We ran r2SCAN+rVV10 on Pt₂IrS₆ (No. 12) and found that its DOS at the Fermi level is 0.45 per eV per atom.

When Ca3MgRh (C2/m) is calculated with r2SCAN, the E_f is -0.21 eV atom⁻¹.

We ran r2SCAN+U+rVV10 on Co2Br3Cl (Pmm2) and found that its electron effective mass is 8.30 m_0.

When La₃Cu₃Au (No. 44) is calculated with r2SCAN, the n(La 5d) per atom summed over filled states is 2.3, the barycentre of the filled part of the La 5d band referenced to the Fermi energy is -1.82 eV, the n(La 4f) per atom summed over filled states is 0.1, the barycentre of the filled part of the La 4f band referenced to the Fermi energy is -1.69 eV, the n(Cu 3d) per atom summed over filled states is 9.7 and the barycentre of the filled part of the Cu 3d band referenced to the Fermi energy is -3.08 eV.